DFT results

Task: estimate the rev-vdW-DF2 result for the surface reaction BH2F_ads → BHF_ads + H_ads on single-crystal Mo(111).
Answer: stretched B-H bond length in the TS geometry (bond breaking) 1.66 Å, magnitude of the imaginary frequency at the transition state in the rigid-slab approximation 385 cm⁻¹, transition-state net Bader charge of the adsorbate -0.97 e and E_ZPE(TS) − E_ZPE(IS) -0.08 eV